First-principles data

PbNiPdF6 in P21, transition: Néel by r2SCAN linear response, Monte Carlo → Néel temperature from linear-response theory 372 K
Nb3Si in I-4, no spin by r2SCAN meta-GGA → theoretical density 7.47 g/cm^3, atomization energy per atom 6.44 eV atom⁻¹, N(E$_{F}$) 0.69 per eV per atom [lab value: Nb3Si (Ni3P type): density 7.3 g/cm³]
BaRhAs in P63/mmc by r2SCAN meta-GGA → E$_{form}$ -0.89 eV atom⁻¹
Pa2OsAs in R-3m by PBEsol, at 300 K with vibrations → PBEsol volume at 300 K including vibrational effects 22.95 Å3/atom
MoO$_{7}$P$_{2}$ in P2$_{1}$, No. 4, element: Li by r2SCAN+U → average binding energy E$_{b}$ of Li in the voids of the host lattice 3.57 eV atom⁻¹, mean lithium intercalation potential 3.57 V, volume increase of the Li-filled structure relative to the unfilled host 0.4 %, energy of the Li-filled structure relative to competing phases -24 meV atom⁻¹, average Li intercalation voltage 3.57 V
BeAl2O4 in P63mc by r2SCAN meta-GGA → magnetization M 0.00 μ_B/atom
HfNbRu2 in Fm-3m by DFT (PBE) → magnetization M 0.00 μ_B/atom
yttrium trifluoride in Cmcm, No. 63 by HSE06 hybrid DFT → theoretical direct band gap 9.96 eV, theoretical density 5.02 g/cm^3, energy above the lowest-energy combination of other phases 29 meV atom⁻¹ [lab value: YF3 (Pnma): density 5.069 g/cm³]